Simulation summary

crystal  system  functional  remark  E_B(Al 2p3/2) − E_B(substrate Al 2p3/2) [eV]
bare α-Al2O3(0001)  surface Al atom (bonded to 3 O and H; 0.3 Å above the adsorbate-free surface's top heavy atom) beside intact adsorbed SiHMe3, coverage 0.73 per nm²  PBEsol ΔSCF on r²SCAN+rVV10 geometries  its lab check passed, but had no case like this; at best metastable, as a reacted form is lower  -0.05